First-principles data

Task: estimate the LAK on r2SCAN geometries result for a Ga atom (bonded to 4 O; 3.30 Å from the defect) at interstitial H (charge -1; as a hydroxyl; nearest metals Zn at 2.3 Å, Ga at 2.3 Å, Ga at 2.4 Å, Ga at 2.7 Å and Ga at 3.0 Å) in amorphous Ga-Zn mixed oxide with a molar Ga-to-Zn ratio of 5:1 (remark: such values missed their lab check; a learned potential made the glass; metals trap two of the electrons; includes a lasting rearrangement of the glass; the sign means little, as η is near 1).
Answer: quadrupole coupling C_Q of ⁷¹Ga -19.6 MHz